Task: estimate the PET-OMAD-S (machine-learned potential) result for trigonal Hg3Zn3Se5Te (#156).
Answer: C44 15.92 GPa, Poisson's ratio (Voigt–Reuss–Hill average) 0.348, vL (polycrystal) 3.326 km s⁻¹, aggregate shear-wave velocity VS 1.604 km s⁻¹ and θD from the mean sound velocity 180.2 K

Task: estimate the rigid-ion Morse (force field) result for Mg3ZnSi2O8 (R-3m).
Answer: C44 95.85 GPa, Poisson's ratio (Voigt–Reuss–Hill average) 0.271, vL (polycrystal) 8.957 km s⁻¹, aggregate shear-wave velocity VS 5.024 km s⁻¹ and θD from the mean sound velocity 783.2 K